According to r2SCAN, F$_{6}$Mg$_{2}$Sr (P$\bar{3}$1m) has a mean Bader basin volume (Sr) of 17.5 Å³, a mean Bader basin volume (Mg) of 4.4 Å³ and a mean Bader basin volume (F) of 16.0 Å³.
According to r2SCAN, CaIrLaNi (Amm2) has a states at Fermi level with spin-orbit coupling of 0.43 per eV per atom and a cohesive energy with spin-orbit coupling of 4.64 eV/atom.
At the r2SCAN level, Zr2CoPTe (P63/mmc) shows a plasma frequency of 2.34 eV, a rms Fermi velocity of 3.44 ×10⁵ m/s, a resistivity times mean free path of 31.4 ×10⁻¹⁶ Ω m², a lowest plasma frequency of 0.65 eV, a highest plasma frequency of 2.83 eV and a resistivity times mean free path along best axis of 21.5 ×10⁻¹⁶ Ω m².
At the r2SCAN level, B$_{2}$NbNi$_{2}$ (I4/mmm) shows a permittivity at 633 nm (ε1) of -0.99 and a permittivity at 633 nm (ε2) of 22.
According to HSE06, CaCdF$_{6}$Na$_{2}$ (P2$_{1}$/c) has a calculated least direct gap of 7.14 eV and a calculated band gap with spin-orbit coupling of 6.95 eV.
According to r2SCAN, Ag$_{5}$RuY$_{6}$ (Cmmm) has a plasma frequency of 4.11 eV, a rms Fermi velocity of 4.58 ×10⁵ m/s, a resistivity times mean free path of 14.2 ×10⁻¹⁶ Ω m², a lowest plasma frequency of 3.69 eV, a highest plasma frequency of 4.42 eV and a resistivity times mean free path along best axis of 12.7 ×10⁻¹⁶ Ω m².
At the r2SCAN level, O$_{6}$RuSr$_{2}$Tl (C2/m) shows a mean Bader basin volume (Tl) of 14.8 Å³, a mean Bader basin volume (Sr) of 16.4 Å³, a mean Bader basin volume (Ru) of 9.7 Å³ and a mean Bader basin volume (O) of 13.2 Å³.
According to r2SCAN, AgCu$_{4}$ (P4/nmm) has a volume of 13 Å³/atom.
At the r²SCAN+U level, BiCoF$_{5}$ (C2/c) shows a calculated least direct gap of 3.95 eV and a calculated band gap with spin-orbit coupling of 3.29 eV.
According to r2SCAN, NiP$_{2}$Zr (Pnma) has a colour CIELAB (L*) of 74, a colour CIELAB (a*) of 3, a colour CIELAB (b*) of 3 and a colour CIELAB (C*) of 4.
At the r2SCAN level, ScSn5 (Cmmm) shows an interband ε2 (0.5 eV) of 135, an interband ε2 (0.75 eV) of 115, an interband ε2 (1 eV) of 68, an interband ε2 (1.25 eV) of 47, an interband ε2 (1.5 eV) of 38 and an interband ε2 (2 eV) of 26.
According to r2SCAN, O$_{4}$Rb$_{2}$SnSr (I$\bar{4}$) has a formation energy of -2.0 eV/atom.